When Si(110), with one H on each top Si atom, after adsorbing 3.2 HCl per nm² (1.25 nm² cell) is calculated with HSE06//r²SCAN+rVV10 (remark: a rebuilt layer, which a real surface needn't reach; r2SCAN+rVV10 missed its lab check on level shifts), the highest occupied level of the slab's upper half (relative to vacuum) is -5.60 eV and the lowest unoccupied level of the slab's upper half (relative to vacuum) is -3.86 eV. When hydroxylated m-ZrO2(-111) [4.5 bridging OH nm⁻², 3.0 OH nm⁻² → F] (1.33 nm² supercell) is calculated with HSE06//r²SCAN+rVV10, the highest occupied level of the slab's upper half (relative to vacuum) is -7.73 eV and the lowest unoccupied level of the slab's upper half (relative to vacuum) is -2.13 eV. When α-Al2O3 (0001), clean surface (1.37 nm² supercell) is calculated with r²SCAN+rVV10, the highest occupied level of the slab's upper half (relative to vacuum) is -6.65 eV and the lowest unoccupied level of the slab's upper half (relative to vacuum) is -1.29 eV. We ran r²SCAN+rVV10 on initially bare GaN(10-10), after replacing 4.1 N per nm² by 3 Cl each (0.99 nm² cell) (remark: a rebuilt layer, which a real surface needn't reach) and found that its highest occupied level of the slab's upper half (relative to vacuum) is -7.14 eV and its lowest unoccupied level of the slab's upper half (relative to vacuum) is -4.40 eV. When rearranged F-containing amorphous HfO2 after replacement of 2.5 O/nm² with 2 F each (1.20 nm² supercell) is calculated with HSE06//r²SCAN+rVV10 (remark: a rebuilt layer, which a real surface needn't reach; one patch of a glass that a learned potential made; the slab may be too thin), the highest occupied level of the slab's upper half (relative to vacuum) is -9.69 eV and the lowest unoccupied level of the slab's upper half (relative to vacuum) is -3.27 eV. When Si0.5Ge0.5(100)(2×1) with one H per dimer atom, after H-to-Br exchange of 4.9 H/nm² (1.23 nm² supercell) is calculated with r²SCAN+rVV10 (remark: one random arrangement of the alloy; this method missed its lab check on level shifts), the highest occupied level of the slab's upper half (relative to vacuum) is -5.85 eV and the lowest unoccupied level of the slab's upper half (relative to vacuum) is -4.51 eV. When initially bare a-InGaZnO4 after replacement of 1.7 O/nm² with Cl (2 Cl per O replaced) (1.16 nm² supercell) is calculated with HSE06//r²SCAN+rVV10 (remark: one patch of a glass that a learned potential made), the highest occupied level of the slab's upper half (relative to vacuum) is -8.26 eV and the lowest unoccupied level of the slab's upper half (relative to vacuum) is -5.42 eV. We ran HSE06//r²SCAN+rVV10 on the previously adsorbate-free (110) face of rutile-structure TiO2 in which 2 bromine atoms take the place of each of 3.5 oxygen atoms per nm² (1.15 nm² supercell) (remark: sensitive to the slab's thickness) and found that its highest occupied level of the slab's upper half (relative to vacuum) is -7.75 eV and its lowest unoccupied level of the slab's upper half (relative to vacuum) is -5.50 eV. When hydroxylated bixbyite Y2O3(111), with 3.1 bridging OH per nm², after replacing 0.5 OH per nm² by Cl (1.94 nm² supercell) is calculated with r²SCAN+rVV10, the highest occupied level of the slab's upper half (relative to vacuum) is -5.45 eV and the lowest unoccupied level of the slab's upper half (relative to vacuum) is -1.31 eV. We ran HSE06//r²SCAN+rVV10 on restructured a-SiO2 with OH groups after adsorption of 5.5 HCl molecules per nm² (1.45 nm² supercell) (remark: a rebuilt layer, which a real surface needn't reach; one patch of a glass that a learned potential made) and found that its highest occupied level of the slab's upper half (relative to vacuum) is -8.42 eV and its lowest unoccupied level of the slab's upper half (relative to vacuum) is -2.03 eV. When AlN (10-10) surface, bare before adsorption, with 8.6 × 10¹⁴ H atoms/cm² adsorbed (0.93 nm² supercell) is calculated with HSE06//r²SCAN+rVV10, the highest occupied level of the slab's upper half (relative to vacuum) is -7.31 eV and the lowest unoccupied level of the slab's upper half (relative to vacuum) is -2.18 eV. When initially bare bixbyite In2O3(111), after replacing 6.8 O per nm² by 2 Br each (1.78 nm² cell) is calculated with HSE06//r²SCAN+rVV10 (remark: a rebuilt layer, which a real surface needn't reach), the highest occupied level of the slab's upper half (relative to vacuum) is -7.81 eV and the lowest unoccupied level of the slab's upper half (relative to vacuum) is -4.83 eV. When the reconstructed clean β-Ga2O3(010) surface after adsorption of 7.3 HF molecules per nm² (1.37 nm² supercell) is calculated with HSE06//r²SCAN+rVV10 (remark: a rebuilt layer, which a real surface needn't reach), the highest occupied level of the slab's upper half (relative to vacuum) is -9.60 eV and the lowest unoccupied level of the slab's upper half (relative to vacuum) is -3.99 eV. We ran HSE06//r²SCAN+rVV10 on chlorine-modified β-Si3N4(10-10), obtained from the clean surface by replacing 0.8 N/nm² with 3 Cl apiece (1.32 nm² supercell) (remark: a rebuilt layer, which a real surface needn't reach) and found that its highest occupied level of the slab's upper half (relative to vacuum) is -6.98 eV and its lowest unoccupied level of the slab's upper half (relative to vacuum) is -2.65 eV. When initially bare MgO(100) after substitution of 2.8 O per nm², each by 2 Cl (1.41 nm² supercell) is calculated with r²SCAN+rVV10 (remark: a rebuilt layer, which a real surface needn't reach), the highest occupied level of the slab's upper half (relative to vacuum) is -7.36 eV and the lowest unoccupied level of the slab's upper half (relative to vacuum) is -2.39 eV. We ran HSE06//r²SCAN+rVV10 on rearranged fluorinated wurtzite ZnO(10-10) with surface F, after 3.0 O/nm² are each replaced by 2 F (1.34 nm² supercell) (remark: a rebuilt layer, which a real surface needn't reach) and found that its highest occupied level of the slab's upper half (relative to vacuum) is -8.75 eV and its lowest unoccupied level of the slab's upper half (relative to vacuum) is -5.42 eV.